According to r2SCAN molecular dynamics, one impact of a neutral 25 eV H atom on clean Si(100) (p(2×2), buckled dimers) (incident along the normal, on a line that passes 1.79 Å from Si at the top and 0.84 Å from Si 1.4 Å below the top, slab at 0 K) (remark: not checked against measurements; the pseudopotentials make the closest collision's repulsion too low; one trajectory, not a mean) has an exit energy of the reflected H of 14.71 eV, a percentage of initial kinetic energy retained by the reflected hydrogen of 58.8 %, a polar exit angle θf of scattered H, measured from the normal of 56 deg and a total scattering angle of reflected H with respect to the incident beam direction of 124 deg. At the r2SCAN molecular dynamics level, one impact of a neutral 25 eV H atom on a-SiO2 with surface Si–CH3 groups (4.1 nm⁻²) (incident along the normal, aimed at a point 0.1 Å from the highest Si atom, on a line that passes 1.28 Å from H 1.7 Å above the top and 1.40 Å from C 0.8 Å above the top, slab at 0 K) (remark: not checked against measurements; the pseudopotentials make the closest collision's repulsion too low; one trajectory, not a mean; a learned potential made the glass) shows an exit energy of the reflected H of 22.07 eV, a percentage of initial kinetic energy retained by the reflected hydrogen of 88.3 %, a polar exit angle θf of scattered H, measured from the normal of 24 deg and a total scattering angle of reflected H with respect to the incident beam direction of 156 deg.